First-principles data

formula	space group	system	method	remark	result
NbRu6Al5	Immm	-	HSE06 hybrid DFT	-	near-Fermi-level density of states (DOS, window half-width ≈ 0.4 eV) 0.468 states/eV per atom
TaWS3Se	-	substitutional Cl on the S site (Cl_S) (site 1 of 3) in a sheet, substituted fraction x = 1/18	vdW-DF3-opt1	doubtful: it includes the strain energy of another functional's geometry	energy of substitution -0.26 eV
La2Pd6Sn (10-11) surface	P-3m1	d_slab = 7.7 Å	rev-vdW-DF2	-	near-Fermi-level density of states (DOS, window half-width ≈ 0.2 eV) 0.499 states/eV per atom
PdNb2Se6	C2/m	-	r²SCAN+rVV10	-	average nearest-neighbor distance around Se (CN = 3) 2.597 Å
Ca6Zn5Sn	Immm	-	r2SCAN meta-GGA	-	volume per atom 25.1 Å3/atom
Mn7FeAl8	I4/mmm	close dopant pair	r2SCAN meta-GGA	doubtful: the cells may differ in a second way, such as a distortion that only some of them made, so their differences needn't come from the stated change	pair association energy (negative favors association) -0.582 eV
IrZnGa4	I4/mcm	neutral Zn-on-Ga antisite, 24-atom cell, from the pure elements	MACE-MPA-0 (machine-learned potential)	-	energy of formation 0.25 eV
Mg2Rh6C	Fm-3m	-	PET-OMat-S (machine-learned potential)	-	volume per atom 13.8 Å3/atom
Hf4NO (110) surface	P21/c	d_slab = 9.3 Å	r2SCAN meta-GGA	-	work function 3.18 eV
TiTaC2	I41/amd	-	DFT-LDA	-	near-Fermi-level density of states (DOS, window half-width ≈ 0.4 eV) 0.286 states/eV per atom
ordered CdSe0.25S0.25Te0.5	Pm	-	MACE-MPA-0 (machine-learned potential)	-	E_form -0.53 eV per atom
TaNbCrFe (110) surface	P4mm	d_slab = 8.6 Å	DFT (PBEsol)	-	near-Fermi-level density of states (DOS, window half-width ≈ 0.2 eV) 0.874 states/eV per atom; degree of spin polarisation around EF -18.82 %; maximum site-projected spin moment 1.194 Bohr magnetons
CsK2Au2	Cmc21	-	EV93	-	near-Fermi-level density of states (DOS, window half-width ≈ 0.2 eV) 0.517 states/eV per atom
Cs2WOBr5	I4mm	-	DFT (PBEsol)	-	E_form -1.48 eV per atom
Pd7In3 (110) surface	C2/m	d_slab = 7.8 Å	MGGAC	-	computed electronic band gap 0.00 eV
ordered Al0.25In0.75O	Amm2	-	rSCAN	-	E_form -1.86 eV per atom